First-principles data

a fit to the RPA's screening (on r2SCAN's bands) gives Al2 Li1 N6 Ta1 W2 (Cmcm) an inverse range of the dielectric screening of 1.50 Å⁻¹.
HSE06 predicts that B2 Na2 O5 Zn1 (P-1) has a calculated band gap Eg of 5.44 eV.
GGA-PBEsol gives the (0001) surface of Hf3C2Sb2 (P-3m1) an E_surf of 0.03 J m-2.
r2SCAN+U predicts that La4 O16 Si1 V3 (C2) (remark: the magnetic order is undecided) has a maximum local moment m_max of 0.34 Bohr magnetons, a volume magnetization μ0M of 0.03 T and an energy advantage of parallel spin alignment over the best alternative arrangement of 0.0 meV per magnetic atom.
r2SCAN+rVV10 predicts that Cu1 In1 S1 Se2 Zr1 (P-3m1) has a calculated density of 5.69 g/cc, a decomposition energy (negative if stable) of 188 meV atom⁻¹, an atomisation energy per atom of 4.42 eV atom⁻¹ and a DOS at the Fermi level of 0.45 per eV per atom.
r²SCAN gives MnNi2Zn (Fm-3m) a G of 79 GPa and a Young's modulus (Y) of 204 GPa.
r2SCAN+rVV10 predicts that Sc1 Te2 (P-3m1) has a volume per atom of 30.2 A^3/atom.
r²SCAN predicts that Cr7 O12 Rb3 (C2/m) has a G of 73 GPa and a Young's modulus (Y) of 183 GPa.
r2SCAN+rVV10 gives Ba1 Ga2 La2 Si3 (R-3m) a calculated band gap Eg of 0.00 eV.
LDA gives dicopper telluride (Cu2Te) (C2/m) a G of 25 GPa and a Young's modulus (Y) of 63 GPa.
HSE06 gives KAc2SbTe2 (P-3m1) a calculated smallest direct gap of 1.80 eV and a calculated energy gap including spin-orbit interaction of 1.06 eV.
r2SCAN+U+rVV10 predicts that the Ni(NO3)2·2H2O(100) surface (P21/c) has a valence band maximum below the vacuum level of 7.47 eV.
r2SCAN+rVV10 gives the (112) surface of Al2SbP (P-4m2) an E_surf of 0.82 J m-2.
r2SCAN+rVV10 gives As24 K1 Sc27 Te6 (P31m) a calculated density of 4.77 g/cc, a decomposition energy (negative if stable) of 25 meV atom⁻¹, an atomisation energy per atom of 5.04 eV atom⁻¹ and a DOS at the Fermi level of 0.15 per eV per atom.
r²SCAN predicts that Cu1 S3 Sc1 Sr1 (Cmcm) has an Eb (hydrogenic donor) of 49.8 meV, an effective Bohr radius of a hydrogenic donor of 8.4 Å and a static relative permittivity εr screening a point charge of 17.3.
r2SCAN+rVV10 gives Ag1 Ca7 Cl4 Cu6 O12 (Amm2) an elongation of the crystal's equilibrium form of 1.07, a Wulff shape flatness of 4.54, a Wulff area fraction of the main facet family of 70 %, an area-weighted mean surface energy from the Wulff construction of 0.52 J m-2, a 5 nm particle formation energy of -1.915 eV atom⁻¹ and an equilibrium morphology sphericity of 0.64.
r²SCAN gives Cs3 S3 Ti1 (Cmce) a total magnetic moment per atom of 0.00 μB/atom.
r2SCAN+rVV10 gives Rb2NaRuBr6 (C2/m) an elongation of the crystal's equilibrium form of 1.74, a Wulff shape flatness of 1.12, a Wulff area fraction of the main facet family of 46 %, an area-weighted mean surface energy from the Wulff construction of 0.22 J m-2, a 5 nm particle formation energy of -1.266 eV atom⁻¹ and an equilibrium morphology sphericity of 0.86.
HSE06 predicts that ordered PtSb0.5As1.5 (P21) has a calculated smallest direct gap of 0.92 eV and a calculated energy gap including spin-orbit interaction of 0.11 eV.
r2SCAN+D4 predicts that ordered BiCd0.5Zn0.5O2Cl (Pm) has a bulk modulus B of 47 GPa.
r2SCAN+rVV10 gives the (001) surface plane of copper indium ditelluride (CuInTe2) (P41212) an E_surf of 0.43 J m-2.
r²SCAN predicts that Cr2Mn7Si2B9 (Cmcm) (remark: the magnetic order is undecided) has a total magnetic moment per atom of 0.02 μB/atom.
r²SCAN gives Nb1 Ni3 Si1 Zr1 (R3m) a total magnetic moment per atom of 0.38 μB/atom.
r2SCAN+rVV10 gives Bi5 Br4 I4 O8 Y3 (Cmm2) a bulk modulus B of 39 GPa.
r²SCAN predicts that the H2 In1 La1 Ni1(131) surface (Amm2) (no spin) has an E_surf of 0.85 J m-2.
r²SCAN gives Ru2 Ta1 (Pnma) an enthalpy of formation of -0.32 eV atom⁻¹.
HSE06 predicts that Ca2 La2 O9 Re2 (P321) has an enthalpy of formation of -2.56 eV atom⁻¹.
HSE06 predicts that Ba6 Mg1 Ni2 O18 W3 (I4/mmm) has a calculated band gap Eg of 4.41 eV.
GGA-PBEsol predicts that the (11-23) surface of TiVMoN3 (R3) has an E_surf of 3.14 J m-2.
r²SCAN gives Ge2 Ru2 Th1 (I4/mmm) a G of 78 GPa and a Young's modulus (Y) of 202 GPa.
r²SCAN gives Hf2 N6 Rb1 Sc3 (P63/mmc) a calculated density of 7.11 g/cc, a decomposition energy (negative if stable) of 2 meV atom⁻¹ and an atomisation energy per atom of 6.39 eV atom⁻¹.
r²SCAN gives Ba3 Ge4 (Cmcm) a calculated band gap Eg of 0.00 eV.